Compound  System  Method  Remark  Result
N(CH3)3(ads) on RuAl(110) with Al/Ru termination  -  optB88-vdW//rev-vdW-DF2  the same calculation in rev-vdW-DF2 missed its lab check  adsorbate binding energy (negative = attractive) -1.16 eV; formation energy taking CH4(g), NH3(g) and H2(g) as reference states 1.45 eV
GaMe3 adsorbed on GaAs(100)-(2×2), ending in As-S pairs  coverage 0.78 per nm², intact  r2SCAN+rVV10  not checked against measurements; at best metastable, as a reacted form is lower in r2SCAN+rVV10  electronic adsorption energy ΔE_ads, exothermic negative -0.82 eV
atomic I on the (100) facet of CoSi terminated by both Co and Si, precovered with 3.4 CH2CHCH2 per square nanometre  1.17 nm² cell  rev-vdW-DF2  this method missed its lab check on clean surfaces  adsorbate binding energy (negative = attractive) -2.72 eV; change in adsorbate binding energy from the clean surface (positive = weakened, negative = strengthened) -0.02 eV
Pt(MeCp)Me3 adsorbed on hydroxylated bixbyite In2O3(111), with 3.4 bridging OH per nm²  coverage 0.56 per nm², intact  HSE06-D3//r2SCAN+rVV10  not checked against measurements  electronic adsorption energy ΔE_ads, exothermic negative -1.09 eV
AlF adsorbed on Al-terminated D023-ZrAl3(110)  -  RPBE//rev-vdW-DF2  the same calculation in rev-vdW-DF2 missed its lab check  adsorbate binding energy (negative = attractive) -1.51 eV; energy of formation from Al(s), HF(g) and H2(g) -1.45 eV
CO2 on the GaN(0001) surface with 3/4 ML OH and 1/4 ML H2O on the top Ga atoms  coverage 0.95 per nm², intact  HSE06-D3//r2SCAN+rVV10  not checked against measurements; the slab has an unscreened polarization field; the surface is metastable, as it has a lower form; at best metastable, as a reacted form is lower in r2SCAN+rVV10  electronic adsorption energy ΔE_ads, exothermic negative -0.28 eV
further I atom added to Ru(0001) with an existing I coverage of 4.9 atoms nm⁻²  1.02 nm² cell  rev-vdW-DF2  this method missed its lab check on clean surfaces  adsorbate binding energy (negative = attractive) -2.66 eV; change in adsorbate binding energy from the clean surface (positive = weakened, negative = strengthened) 1.04 eV
Mo(CH2CHCH2)4 adsorbed on Mo(110) precovered with 2.9 CH2CHCH2 per nm²  1.75 nm² cell  RPBE//rev-vdW-DF2  the same calculation in rev-vdW-DF2 missed its lab check on clean surfaces; the layer rearranges into a higher form than its reference, and a lower one may exist; the search may have missed a lower arrangement of the layer  adsorbate binding energy (negative = attractive) 1.20 eV
CH3 adsorbed on Si-terminated tetragonal MoSi2(112) precovered with 4.0 PF3 per nm²  1.24 nm² cell  rev-vdW-DF2  this method missed its lab check on clean surfaces; the surface itself rearranges; the layer rearranges into a lower form than its reference; an adsorbed state may be short-lived; the layer has a lower arrangement that the search missed; the search may have missed a lower arrangement of the layer  adsorbate binding energy (negative = attractive) -2.88 eV
SiH3N(CH3)2 adsorbed on Si-terminated MnP-type RhSi(011) (axes b < a < c) precovered with 3.8 N(CH3)2 per nm²  1.58 nm² cell  RPBE//rev-vdW-DF2  the same calculation in rev-vdW-DF2 missed its lab check on clean surfaces; an adsorbed state may be short-lived; it may split as it lands  adsorbate binding energy (negative = attractive) 0.60 eV
Rh(EtCp)(chd) adsorbed on Rh(111) precovered with 7.6 O per nm²  1.57 nm² cell, chd: 1,3-cyclohexadiene  rev-vdW-DF2  this method missed its lab check on clean surfaces; the layer rearranges into a lower form than its reference; includes a transfer of charge that depends on the cell, and is probably overstated; the layer has a lower arrangement that the search missed; the search may have missed a lower arrangement of the layer  adsorbate binding energy (negative = attractive) -1.24 eV
MoO2Cl2 adsorbed on fluorinated MgO(111) with 13.1 bridging F per nm²  coverage 1.09 per nm², intact  rev-vdW-DF2//r2SCAN+rVV10  not checked against measurements  electronic adsorption energy ΔE_ads, exothermic negative -0.28 eV
WCl6 adsorbate on tetragonal WSi2(112) (Si termination) precovered with N(CH3)2 at 3.2 nm⁻²  1.24 nm² cell  optB88-vdW//rev-vdW-DF2  the same calculation in rev-vdW-DF2 missed its lab check on clean surfaces; it may split as it lands  adsorbate binding energy (negative = attractive) -2.40 eV
ScI3 adsorbed on Al/Sc-terminated Al3Sc(111) precovered with 3.4 CH3CH(CH2)CH3 per nm²  1.16 nm² cell  r2SCAN+rVV10//rev-vdW-DF2  the same calculation in rev-vdW-DF2 missed its lab check on clean surfaces; the layer rearranges into a higher form than its reference, and a lower one may exist  adsorbate binding energy (negative = attractive) -1.35 eV; change in adsorbate binding energy from the clean surface (positive = weakened, negative = strengthened) 2.37 eV
Al(CH3CH(CH2)CH3)2(dmap) adsorbed on Al/Cu-terminated η2-CuAl(001) (axes b < c < a)  dmap: 1-dimethylamino-2-propoxide  RPBE//rev-vdW-DF2  the same calculation in rev-vdW-DF2 missed its lab check  adsorbate binding energy (negative = attractive) -0.11 eV; formation energy w.r.t. Al(s) + CH4(g) + H2O(g) + NH3(g) + H2(g) 10.83 eV
SiH2(NEt2)2 adsorbed on Ge(100)-(2×1), with one Cl on each dimer atom  coverage 0.39 per nm², intact  ωB97M-V//r2SCAN+rVV10  not checked against measurements  electronic adsorption energy ΔE_ads, exothermic negative -0.54 eV